Calculated properties

We ran DFT-PBE on the neutral S self-interstitial in ZnCdSSe [P3m1, #156] (36-atom supercell) and found that its maximum displacement of a host atom from its unrelaxed position is 1.045 Å.
When neutral N in an interstitial position in fcc Ir (27-atom supercell) is calculated with DFT-PBE, the maximum displacement of a host atom from its unrelaxed position is 0.211 Å.
When the neutral Pt self-interstitial in PdPtTe4 [P2/m, #10] (24-atom supercell) is calculated with DFT-PBEsol, the maximum displacement of a host atom from its unrelaxed position is 2.477 Å.
When a neutral S vacancy in ZnY2S4 thiospinel (28-atom supercell) is calculated with DFT-r2SCAN, the maximum displacement of a host atom from its unrelaxed position is 1.189 Å.
When neutral Li in an interstitial position in M'-type TaYO4 (24-atom supercell) is calculated with DFT-PBEsol, the maximum displacement of a host atom from its unrelaxed position is 0.196 Å.
We ran DFT-PBEsol on neutral Cu in an interstitial position in InScO3 [R3c, #161] (40-atom supercell) and found that its maximum displacement of a host atom from its unrelaxed position is 0.295 Å.